First-principles data

PBEsol on HSE06 geometries predicts that a Sb_Zn center in ZnO (charge +2, spin 1/2, about C3v symmetry, nucleus: Zn with 4 O at 1.93 to 2.09 Å, 3.35 Å from the atom with the most spin, mean of 3 alike) (remark: this charge is never the stable one) has a zinc-67 nuclear quadrupole coupling constant (NQCC) of 22.4 MHz and a net unpaired spin inside the atomic Voronoi polyhedron of 0.004 electrons. PBEsol on HSE06 geometries predicts that the Sn_Ga–V_Ga pair in ZnGaInO4 (space group No. 10) (Ga and Zn ordered in rows, charge -1, spin 1/2, about C1 symmetry, nucleus: Zn with 4 O at 1.96 to 1.99 Å, 1.99 Å from the atom with the most spin) (remark: this charge is never the stable one) has a zinc-67 nuclear quadrupole coupling constant (NQCC) of 8.73 MHz and a net unpaired spin inside the atomic Voronoi polyhedron of 0.017 electrons.